{"formula": "solid Dy(thd)3(bipy)", "case": "crystal of discrete molecules packed in P-1, 2 f.u. in the primitive cell", "xc": "rev-vdW-DF2", "remark": "this method missed its lab check on differences between like compounds", "change in zero-point energy on sublimation [kJ/mol]": -5.6}